DFT results

When ZnGeN2 (Pna21) is measured, the band gap is 3.4 eV (direct). ZnGeN2 (space group I-42d) was studied in DD-r2SCANH with spin-orbit coupling, where its calculated band gap equals 3.4 eV. orthorhombic Sr2HfSe4 (space group Pbam) was studied in r2SCAN+rVV10, where its bulk modulus B equals 51 GPa.